Sc<sub>3</sub>S<sub>4</sub> (P-1), Cl replacing S (ClS) (4-fold site), 1 in 16
functional: PBEsol
substitution energy E<sub>sub</sub>: 0.08 eV

La<sub>8</sub>As<sub>5</sub>P (I-4), Zr replacing La (ZrLa) (9-fold site), 1 in 16
functional: LDA
remark: doubtful: it includes the strain energy of another functional's geometry
substitution energy E<sub>sub</sub>: 1.01 eV

Pb5Sn2Se7 (C2/m), N substituting for Se (site 4 of 4), 1 in 14
functional: LDA
substitution energy E<sub>sub</sub>: 2.83 eV

Ti<sub>4</sub>Mg<sub>2</sub>CN (P-3m1), P replacing C (PC), 1 in 4
functional: OFR2
remark: doubtful: it includes the strain energy of another functional's geometry
substitution energy E<sub>sub</sub>: 0.94 eV

NiPtMoV (Pmmm), Ti replacing vanadium (Ti<sub>V</sub>), 1 in 8
functional: SevenNet-l3i5 (machine-learned potential)
substitution energy E<sub>sub</sub>: -0.66 eV

YRu2GeP (I4mm), Ni substituting for Ru, 1 in 10
functional: HSE06
substitution energy E<sub>sub</sub>: 0.67 eV

Cr (Pm-3n), Na substituting for Cr (12-fold site), 1 in 32
functional: N12
remark: doubtful: it includes the strain energy of another functional's geometry
substitution energy E<sub>sub</sub>: 5.03 eV

SiGe (P-4m2), As substituting for Ge (next to 4 Si), 1 in 32
functional: HSE06
remark: doubtful: it includes the strain energy of another functional's geometry
substitution energy E<sub>sub</sub>: 0.53 eV